First-principles data

compound	space group	system	method	remark	result
InAu2Sr	R-3m	Pb substitutional on In (Pb_In), 1 of 8 replaced	WC	-	near-Fermi-level density of states (DOS, window half-width ≈ 0.4 eV) 0.456 states/eV per atom
CrTi4Zr2N7	I4/mmm	-	DFT-PBEsol	not the ground state; doubtful	near-Fermi-level density of states (DOS, window half-width ≈ 0.4 eV) 0.408 states/eV per atom
Al5Cu2CoRu2	P4mm	neutral antisite Al on the Ru sublattice (Al_Ru) (next to 8 Al, 1 Co and 5 Ru), 40-atom simulation cell	DFT-r2SCAN	-	near-Fermi-level density of states (DOS, window half-width ≈ 0.4 eV) 0.237 states/eV per atom; spin polarization around the Fermi energy 10.12 %; total magnetization of the cell 1.978 μ_B; largest local spin magnetic moment μ_spin 0.860 μ_B
AuRh2Ti3	P4/mmm	Zr substitutional on Ti (Zr_Ti) (next to 8 Rh and 4 Ti), 1 of 12 replaced	DFT-PBEsol	-	near-Fermi-level density of states (DOS, window half-width ≈ 0.4 eV) 1.207 states/eV per atom; spin polarization around the Fermi energy 1.88 %; total magnetization of the cell 1.391 μ_B; largest local spin magnetic moment μ_spin 0.157 μ_B
Ag2Y3La	P4/mmm	-	DFT-PBEsol	-	near-Fermi-level density of states (DOS, window half-width ≈ 0.4 eV) 1.096 states/eV per atom
Zr3CAs	Cmcm	P substitutional on As (P_As), 1 of 6 replaced	optPBE-vdW	-	near-Fermi-level density of states (DOS, window half-width ≈ 0.4 eV) 0.451 states/eV per atom
PtCr3N	R-3m	O substitutional on N (O_N), 1 of 7 replaced	DFT-PBEsol	doubtful	near-Fermi-level density of states (DOS, window half-width ≈ 0.4 eV) 1.192 states/eV per atom; spin polarization around the Fermi energy 1.78 %; largest local spin magnetic moment μ_spin 0.703 μ_B
Mg2Cu3Ga	P63/mmc	-	DFT (LDA)	-	near-Fermi-level density of states (DOS, window half-width ≈ 0.4 eV) 0.277 states/eV per atom
Ni7Cr	Fm-3m	Co substitutional on Ni (Co_Ni) (next to 12 Ni), 1 of 28 replaced	DFT-PBEsol	-	near-Fermi-level density of states (DOS, window half-width ≈ 0.4 eV) 1.518 states/eV per atom; spin polarization around the Fermi energy -5.75 %; total magnetization of the cell 19.76 μ_B; largest local spin magnetic moment μ_spin 1.946 μ_B
PtSTe	Pm	Cl substituting for S (site 3 of 4), 1 in 16	rVV10	-	near-Fermi-level density of states (DOS, window half-width ≈ 0.4 eV) 0.372 states/eV per atom
Ga2AuZr	P4/mmm	Al substitutional on Ga (Al_Ga), 1 of 16 replaced	DFT-PBEsol	-	near-Fermi-level density of states (DOS, window half-width ≈ 0.4 eV) 0.383 states/eV per atom
Hg2V6N	P4/mmm	-	DFT-r2SCAN	-	near-Fermi-level density of states (DOS, window half-width ≈ 0.4 eV) 0.913 states/eV per atom
AlY3O	R-3m	Sn substitutional on Al (Sn_Al), 1 of 7 replaced	DFT-PBEsol	-	near-Fermi-level density of states (DOS, window half-width ≈ 0.4 eV) 0.605 states/eV per atom
Mo2Ga2C	P63/mmc	Fe substituting for Mo, 1 in 16	DFT-HSE06	-	near-Fermi-level density of states (DOS, window half-width ≈ 0.4 eV) 0.285 states/eV per atom; spin polarization around the Fermi energy -4.54 %; total magnetization of the cell 2.225 μ_B; largest local spin magnetic moment μ_spin 2.966 μ_B
SnScO2	R-3m	-	DFT-r2SCAN	-	near-Fermi-level density of states (DOS, window half-width ≈ 0.4 eV) 0.120 states/eV per atom
CoRh2LaB	P4/mmm	neutral antisite Co on the La sublattice (Co_La), 30-atom simulation cell	DFT-PBEsol	-	near-Fermi-level density of states (DOS, window half-width ≈ 0.4 eV) 0.707 states/eV per atom; spin polarization around the Fermi energy -57.59 %; total magnetization of the cell 8.802 μ_B; largest local spin magnetic moment μ_spin 2.312 μ_B
NiAs-type aluminium arsenide	-	Zn substitutional on Al (Zn_Al), 1 of 18 replaced	DFT-HSE06	-	near-Fermi-level density of states (DOS, window half-width ≈ 0.4 eV) 0.206 states/eV per atom
HfZrAsP	R3m	neutral N interstitial, 28-atom cell	MS0	-	near-Fermi-level density of states (DOS, window half-width ≈ 0.4 eV) 0.212 states/eV per atom
AlCr4W	F-43m	-	DFT-HSE06	-	near-Fermi-level density of states (DOS, window half-width ≈ 0.4 eV) 0.386 states/eV per atom
Nb3V2C2N3	P3m1	neutral V vacancy (next to 3 C and 3 N), 40-atom cell	DFT-PBEsol	-	near-Fermi-level density of states (DOS, window half-width ≈ 0.4 eV) 0.428 states/eV per atom
AlPdRhZr	I-4m2	neutral antisite Zr on the Rh sublattice (Zr_Rh), 32-atom simulation cell	DFT-r2SCAN	doubtful: the average over energy may be far from the value at the Fermi level itself, and can even change the other way	near-Fermi-level density of states (DOS, window half-width ≈ 0.4 eV) 0.520 states/eV per atom
Ga3AlLi2Sc4	Amm2	-	DFT-PBEsol	-	near-Fermi-level density of states (DOS, window half-width ≈ 0.4 eV) 0.736 states/eV per atom; maximum zone-centre vibrational frequency of the computational cell 425.3 cm-1; energy relative to the composition-weighted average of Sc2LiGa2 and Sc2LiAl2 in their P4/mbm forms 0.577 meV atom⁻¹
Ba2Sn2Sb3	P-1	neutral Sb vacancy (site 2 of 3), 28-atom cell	DFT-r2SCAN	doubtful: it relaxed to a cell whose proportions differ from the given one's by over 8%	near-Fermi-level density of states (DOS, window half-width ≈ 0.4 eV) 0.320 states/eV per atom
Al4Ni2CoRu	P4/mmm	Ir substitutional on Ru (Ir_Ru), 1 of 4 replaced	DFT-r2SCAN	-	near-Fermi-level density of states (DOS, window half-width ≈ 0.4 eV) 0.287 states/eV per atom; spin polarization around the Fermi energy 11.71 %; total magnetization of the cell 4.834 μ_B; largest local spin magnetic moment μ_spin 1.040 μ_B